Computed values

[r2SCAN+SOC] YScCu2Ga2 (P-3m1): ΔEf = -0.59 eV atom⁻¹